MgSc3Pt2 (P4/mmm) by r²SCAN → calculated bandgap 0.00 eV